[HSE] HfNbSi2C4 (P3m1): V/N = 12.6 Å3/atom
[vdW-DF2] ordered V2CS0.5Se0.5 (P-6m2): V/N = 12.8 Å3/atom
[GGA-PBEsol] Si3C (P3m1), at 20 GPa: V/N = 11.8 Å3/atom
[HSE] Ga3AlN3As (Pm), biaxial ε∥ = -1.2%, (001) plane: V/N = 13.3 Å3/atom
[HSE06+D3(BJ)] Zr3S5Te (P3m1): V/N = 22.5 Å3/atom
[LDA] SiGe4C (P3m1), +0.75% strain applied along the [1-100] axis: V/N = 18.0 Å3/atom
[PET-OMat-S (machine-learned potential)] Sc4In3N7 (R3m): V/N = 12.2 Å3/atom
[r²SCAN] VCr3W2 (Amm2): V/N = 13.2 Å3/atom